Calculated properties

When Ba2O9SrZr3 (Cmmm) is calculated with PBE (remark: doubtful: it includes the strain energy of another functional's geometry), the formation enthalpy is -3.26 eV per atom.